Calculated properties

Crystal; Space group; System; Method; Remark; Computed energy gap [eV]; experiment
tetragonal AlIn4As5; I-4m2; -; DFT-r2SCAN; -; 0.48; -
rhombohedral Ag3Rb3Sb2; R-3m; in the Cs3Ag3Sb2 lattice; DFT-r2SCAN; -; 1.59; -
cubic WBiBaKO6; F-43m; -; WC; -; 1.98; -
RbZnI3; Cmc21; -; r2SCAN+D3(BJ); -; 3.65; -
tetragonal AuPtNb2; P4/mmm; -; DFT-HSE06; -; 0.00; -
tetragonal CuFr5O2Po; P4/mmm; ε_[110] = +1%, uniaxial; DFT-HSE06; -; 1.30; -
tetragonal ZnBeS2; P-4m2; +3% biaxial strain in (001), no Poisson relaxation; DFT-PBEsol; -; 3.03; -
Hg3Cd3SeTe5; P3m1; -; PBEsol+D3; -; 0.00; -
orthorhombic AlGa3AsSb3; Pmm2; -1.2% (100) biaxial strain; DFT-r2SCAN; -; 0.67; -
trigonal TlMgO6I; P312; -; DFT-HSE06; -; 2.03; -
rhombohedral Zn2HgMg2Te5; R3m; -; DFT (LDA); -; 0.73; -
Sr3AsP; P3m1; -; DFT-HSE06; doubtful: it relaxed to a cell whose proportions differ from the given one's by over 8%; 1.93; -
monoclinic CdCu2SiSSe3; Cm; ε_[100] = -1.6%, uniaxial; DFT-HSE06; -; 1.72; -
rhombohedral TiAs2S6; R3; -0.75% (0001) biaxial strain; HSE06+D3; -; 2.20; -
D019 GaFe3; -; ε_[0001] = +0.8%, uniaxial; DFT-r2SCAN; -; 0.00; -
CeFeGe3; I4mm; at 2.5 GPa; DFT-r2SCAN; -; 0.00; CeFeGe3 (BaNiSn3 type, I4mm) at ambient pressure: band gap 0 eV (a metal, no gap)